Computed values

compound; space group; system; functional; remark; result
K3AlAs2; P-1; C substitutional on As (C_As), site 2i at 0.37 0.28 0.65; r2SCAN+rVV10 with HSE06 band edges; further charges may be stable; "transition level ε(0/+2) measured from the VBM 0.47 eV; transition level ε(0/+2) measured down from the CBM 0.69 eV"
RbY3F10(1 1 0) slab; Fm-3m; outermost layer F (out of 5 F), subsurface 2 F, 2 Y, 4 F (out of 5 F) and Rb2Y2F6, from the bulk band edges; DFT-r2SCAN; -; conduction band minimum below the vacuum level 0.16 eV
Ba3O2S(10-11) slab; P-3m1; outermost layer half a plane of Ba, subsurface O, Ba and S; DFT-r2SCAN; -; "position of filled surface states above the valence band edge 0.25 eV; half the trace of the surface stress tensor (tensile positive) 0.4 N/m"
chalcopyrite silver indium selenide; I-42d; antisite Se on the In sublattice (Se_In), in the growth that favours it most; r2SCAN+rVV10 with HSE06 band edges; -; "formation energy at the VBM for charge state +1 1.24 eV; formation energy at the VBM for charge state 0 1.63 eV; formation energy at the VBM for charge state -1 2.34 eV"
rock-salt barium telluride; Fm-3m; Na substitutional on Ba (Na_Ba); r2SCAN+rVV10 with HSE06 band edges; further charges may be stable; "N_unpaired (q = 0) 1; N_unpaired (q = -1) 0.00"
CdSe0.114S0.886; F-43m; configurationally random alloy; r2SCAN+rVV10; -; "mixing energy per atom (ΔE_mix) 1.6 meV per atom; regular-solution interaction parameter 0.031 eV per shared site; density 4.90 g/cm3; relative volume of mixing ΔV_mix/V_Vegard -0.1 %"
β-sodium aluminate(0 1 0) slab; -; outermost layer O, subsurface NaAl; DFT-r2SCAN; -; "position of filled surface states above the valence band edge 0.70 eV; onset of empty surface states below the bulk CB edge 0.11 eV; half the trace of the surface stress tensor (tensile positive) -0.2 N/m"
SrGaGeH(01-11) slab; P3m1; outermost layer Ga, subsurface Sr and, on the other side, outermost layer H, subsurface Ge; DFT-r2SCAN; -; "mean specific surface energy 0.98 J/m²; average tensile surface stress (τ11 + τ22)/2 0.4 N/m"